Task: estimate the transition-state theory on rev-vdW-DF2//r²SCAN+rVV10 result for the reaction O-B(OMe)2* + H2O → O-B(OH)(OMe)* + MeOH (co-reactant's ligand exchange; following O-H* + B(OMe)3 → O-B(OMe)2* + MeOH; the grafted B is bonded to one O of the surface) on hydroxylated α-cristobalite SiO2(101) (single silanols, 4.9 OH/nm²) (in-plane supercell area of 1.63 nm²) (remark: r2SCAN+rVV10 missed its lab check on barriers; a higher saddle may lie on the way; the products lie above the transition state).
Answer: log10 reaction rate (s⁻¹ per free site, from the gas, 1 Torr, 100 °C) 0.7, log10 reaction rate (s⁻¹ per free site, from the gas, 1 Torr, 200 °C) 0.7, log10 reaction rate (s⁻¹ per free site, from the gas, 1 Torr, 300 °C) 0.7, log10 reaction rate (s⁻¹ per free site, from the gas, 1 Torr, 400 °C) 0.6, log10 k for the surface reaction of the adsorbed reactant (k in s⁻¹, 100 °C) 3.1 and log10 k for the surface reaction of the adsorbed reactant (k in s⁻¹, 200 °C) 4.8